According to r2SCAN with HSE06 band edges, an As interstitial in wurtzite zinc monoxide (remark: a lower state may be missing; a further charge may be stable) has a max. stable charge state q of 3 e and a minimum stable charge q_min of 0.00 e. According to r2SCAN-D4//ωB97X-D3(BJ), the gas-phase dissociative ionization e⁻ + Al(OMe)3 → Al(OMe)2⁺ + OCH3 + 2 e⁻ (remark: not checked against measurements) has a thermodynamic threshold energy at 0 K of 11.56 eV. At the PBE0-D3(BJ)//ωB97X-D3(BJ) level, the gas-phase oxidative addition IrCp(CO) + H2 → IrH2Cp(CO) (remark: the same calculation in ωB97M-V missed its lab check on activation energies; strong spin-orbit coupling is left out) shows a ΔH‡(298 K) relative to separated reactants on the triplet surface of 39.9 kJ mol⁻¹. At the scalar-relativistic Hartree-Fock level, a single gas-phase pair of neutral In and La atoms (lowest electronic state found, head-on collision, by centre-of-mass energy) (remark: not checked against measurements) shows a distance of closest approach r0 at E = 1 eV of 2.495 angstrom, a distance of closest approach r0 at E = 3 eV of 2.295 angstrom, a distance of closest approach r0 at E = 10 eV of 1.963 angstrom, a distance of closest approach r0 at E = 30 eV of 1.634 angstrom, a distance of closest approach r0 at E = 100 eV of 1.282 angstrom and a distance of closest approach r0 at E = 300 eV of 1.005 angstrom. According to r2SCAN+rVV10, polar o-ZrO2 co-doped with cation-site Nb (12.5%) and anion-site N (6.25%) (stress-free, one quasi-random Zr28Nb4O60N4 cell, uniform polarization reversal through the tetragonal structure) (remark: the tetragonal structure is distorted) has a volume per cation site at the transition state of 33.82 Å³ and a calculated band gap Eg (at the transition state) of 3.13 eV. According to DD-PBE0, interstitial O in amorphous In-Ga-Zn oxide (In:Ga:Zn = 3:2:1) (at a site where it rests at charge 0 as a peroxide ion, with O bonded to Ga at 1.89 Å, Ga at 2.06 Å, and O bonded to Ga at 2.08 Å, In at 2.15 Å, In at 2.34 Å, Fermi level at the conduction band minimum, against ½O2) (remark: a learned potential made the glass; not checked against measurements, and a related check on crystals missed; one site in one model) has a defect formation energy, q = 0 of 0.93 eV and a defect formation energy, q = -2 of -1.13 eV. At the HSE06+rVV10 on r2SCAN+rVV10 geometries level, one Pt atom on free-standing monolayer 1T-PtSe2 with one Pt vacancy (remark: the same calculation in r2SCAN+rVV10 missed its lab check) shows an energy at the penetration transition state, referenced to the free atom of -3.05 eV and an energy relative to an adatom on the pristine sheet at the transition state for passing through of 0.13 eV. At the RPBE level, a silicon dangling bond back-bonded to three silicon atoms near the interface of SiO2 with Si(001) (model #3) (0.8 Å into the Si from interface 2, total charge 0, reaction: Si• + H2 → Si-H + H) (remark: one path at one site in one model; a doubtful saddle; no saddle lies above both ends; the same calculation in HSE06 missed its lab check) shows a forward reaction barrier of 1.22 eV.